Computed values

DFT (PBEsol) predicts that FeCrSiGe in P2_1 has a density of states N(E) averaged over approximately EF ± 0.2 eV of 0.870 states/eV per atom, a degree of spin polarisation around EF of -12.84 % and a largest single-site spin moment (m_max) of 0.741 μB.
DFT (r2SCAN) predicts that TiHfSi in P6_3/mmc (biaxially strained by +2.4% in the (0001) plane) (remark: doubtful) has a density of states N(E) averaged over approximately EF ± 0.2 eV of 0.313 states/eV per atom.
DFT (r2SCAN) gives PtAgCuAl in Pmmm a density of states N(E) averaged over approximately EF ± 0.2 eV of 0.339 states/eV per atom and an average vF of 7.814 10⁵ m/s.
DFT (r2SCAN) gives TiNiGe2 in Pmn21 (-2.25% biaxial strain in the (001) plane, other dimensions held) a density of states N(E) averaged over approximately EF ± 0.2 eV of 0.350 states/eV per atom, an elastic strain energy of 13.19 meV atom⁻¹ and a direction-averaged in-plane stress σip (positive for tension) of -6.383 GPa.
TPSS predicts that ZrTi2O in Cmmm has a density of states N(E) averaged over approximately EF ± 0.2 eV of 0.698 states/eV per atom.
PBE+D3(BJ) gives Cd3CuO4 in C2/m a density of states N(E) averaged over approximately EF ± 0.2 eV of 0.252 states/eV per atom, a degree of spin polarisation around EF of -88.45 % and a largest single-site spin moment (m_max) of 0.566 μB.
DFT (PBE) gives WCo2Cu in P3m1 a density of states N(E) averaged over approximately EF ± 0.2 eV of 1.084 states/eV per atom, an average vF of 2.707 10⁵ m/s, a degree of spin polarisation around EF of -43.04 % and a largest single-site spin moment (m_max) of 1.644 μB.
DFT (PBEsol) predicts that Mg4MoN4 in P-43m has a density of states N(E) averaged over approximately EF ± 0.2 eV of 0.568 states/eV per atom and a degree of spin polarisation around EF of 49.40 %.
DFT (PBE) gives PbGe7 in P3m1 (+1.2% [1-100] uniaxial strain) a density of states N(E) averaged over approximately EF ± 0.2 eV of 0.146 states/eV per atom and a uniaxial stress σ (positive in tension) of 0.987 GPa.
AM05 predicts that TiMo in R-3m (external pressure of 3 GPa) has a density of states N(E) averaged over approximately EF ± 0.2 eV of 1.236 states/eV per atom and an average vF of 4.337 10⁵ m/s.
DFT (r2SCAN) gives Ni4N (tetranickel nitride) in Pm-3m a density of states N(E) averaged over approximately EF ± 0.2 eV of 1.280 states/eV per atom, a degree of spin polarisation around EF of -65.74 % and a largest single-site spin moment (m_max) of 0.763 μB.
DFT (PBEsol) predicts that PtTl4 in Im-3m (external pressure of 3 GPa) has a density of states N(E) averaged over approximately EF ± 0.2 eV of 0.561 states/eV per atom.